With r²SCAN, we obtain for germanium substituting for indium (Ge_In) in InPt₃ (space group C2/m) (1/8 substitution) a D(E) averaged from about 0.4 eV below to about 0.4 eV above EF of 0.575 states/eV per atom.

With HSE06, we obtain for a neutral rhodium-on-uranium antisite defect (next to 12 Si) in U₂RhSi₃ (space group P6/mmm, #191) (36-atom simulation cell) a D(E) averaged from about 0.4 eV below to about 0.4 eV above EF of 0.495 states/eV per atom, a spin polarization near EF of 11.12 %, a net spin magnetic moment per cell of 22 Bohr magnetons and a largest local magnetic moment (spin contribution) of 2.087 Bohr magnetons.

Calculations on SnCu₂SrSb₂ (space group P3̄m1) with AM05 yield a D(E) averaged from about 0.4 eV below to about 0.4 eV above EF of 0.199 states/eV per atom.

Calculations on Ir₂ScBa₃O₉ (space group P3̄m1) with r²SCAN yield a D(E) averaged from about 0.4 eV below to about 0.4 eV above EF of 0.312 states/eV per atom, a spin polarization near EF of -76.38 % and a largest local magnetic moment (spin contribution) of 0.874 Bohr magnetons.

Calculations on Pt₄Pd₄Rh (space group Cm) with r²SCAN yield a D(E) averaged from about 0.4 eV below to about 0.4 eV above EF of 1.599 states/eV per atom and an alloy formation enthalpy from the I4/mmm parent compounds RhPt₈ and RhPd₈ of -23.15 meV per atom.

With OFR2, we obtain for a neutral vacancy on the strontium sublattice (V_Sr) (next to 6 Te) in Sr₄SbTe₃ (space group Pm3̄m) (periodic cell with 32 atoms) a D(E) averaged from about 0.4 eV below to about 0.4 eV above EF of 0.871 states/eV per atom.

Calculations on boron substituting for carbon (B_C) (next to 3 Nb and 3 Zr) in Al₂Nb₃ZrC₂ (space group P3m1) (1/8 substitution) with mTASK yield a D(E) averaged from about 0.4 eV below to about 0.4 eV above EF of 0.309 states/eV per atom.

With r2SCAN+SOC, we obtain for a neutral Zr-on-Mg antisite (site 1 of 3) in Mg3ZrIr4 (space group P4/mmm) (32-atom cell) a D(E) averaged from about 0.4 eV below to about 0.4 eV above EF of 0.332 states/eV per atom.

With r²SCAN, we obtain for a neutral vacancy on the scandium sublattice (V_Sc) in InSc₂MgN (space group P4/mmm) (periodic cell with 30 atoms) a D(E) averaged from about 0.4 eV below to about 0.4 eV above EF of 0.319 states/eV per atom.

Calculations on neutral oxygen at an interstitial site (Oᵢ) in SnGaMg₁₄ (space group P4/mmm) (periodic cell with 32 atoms) with PBEsol yield a D(E) averaged from about 0.4 eV below to about 0.4 eV above EF of 0.395 states/eV per atom.

With HSE06, we obtain for arsenic substituting for selenium (As_Se) in PtTaSe₂Te₂ (space group P3̄m1) (1/8 substitution) a D(E) averaged from about 0.4 eV below to about 0.4 eV above EF of 0.307 states/eV per atom.

Calculations on W₅Si₃ (space group C2/c) with mBEEF yield a D(E) averaged from about 0.4 eV below to about 0.4 eV above EF of 0.584 states/eV per atom.